According to linear response in r2SCAN, SrNi4Cu8 [I4/mmm] has a λ_ep of 0.15. At the linear response in r2SCAN level, HfTiN [Cmmm] shows a λ_ep of 0.41. According to linear response in r2SCAN, CaTh3P4 [Cmmm] has a λ_ep of 0.25. According to linear response in r2SCAN, BaAgGa6 [P4/mmm] has a λ_ep of 0.56.